Computed values

1. polar o-phase (Pca21) Hf0.5Zr0.5O2 (100) film with 6 layers of metal ions and vacuum on both sides, polar axis c, Hf and Zr in alternate planes, 1×2 cell, bare, doped with 2 N for O and 1 O vacancy per 51 Å² cell, dopants in the outermost cation layer at the face with the lower vacuum level before doping: LDA on r2SCAN+rVV10 geometries (remark: the same calculation in r2SCAN+rVV10 missed its lab check; the doped film is only metastable; the doped film is only metastable with the dopants in the middle) seg. energy w.r.t. film centre (negative = favourable) -0.339 eV per N
2. freestanding (001)-oriented monoclinic HfO2 (P21/c) thin film with a thickness of 6 cation layers, 2×1 cell, bare, doped with 2 N for O and 1 O vacancy per 53 Å² cell, dopants in the second cation layer: r2SCAN on r2SCAN+rVV10 geometries (remark: the same calculation in r2SCAN+rVV10 missed its lab check) seg. energy w.r.t. film centre (negative = favourable) -0.01 eV per N